compound, space group, functional, volume [Å³ per atom]
tetragonal In4RbIBr4, P4, r2SCAN+rVV10, 33